Simulation summary

compound & space group & system & functional & remark & density of states within about 0.2 eV of the Fermi level [states/eV per atom] \\
\hline
CoGeZr(100) surface & P4/nmm, #129 & 7.6 Å slab & MS0 & - & 0.588 \\
AgCuLaY & - & film, in (110) orientation,, thickness ~8 Å, Zn replacing the outermost Ag atoms & HSE12s & - & 0.816 \\
B20 NiSi & P213 & (001) surface, 4.5 Å film & BLYP & doubtful & 0.416 \\
GaNbZr(100) surface & P4/nmm, #129 & 9.6 Å slab & r²SCAN+D3(BJ)-ATM & - & 0.859 \\
Cu8Al3 & C2/m & (100) surface, 8.0 Å film & HSE06 & doubtful & 0.273 \\
RuTa$_{8}$(100) surface & I4/mmm, #139 & 9.7 Å slab & r²SCAN+SOC & - & 0.885 \\
GeTaTe$_{4}$ & Cmc2$_{1}$, #36 & free-standing 2D crystal, N = 2 layers & r²SCAN+D3(BJ) & - & 0.408 \\
Nb$_{2}$NiS$_{4}$Se$_{2}$ & C2/m, #12 & free-standing 2D crystal, N = 2 layers & PBEsol & - & 0.191 \\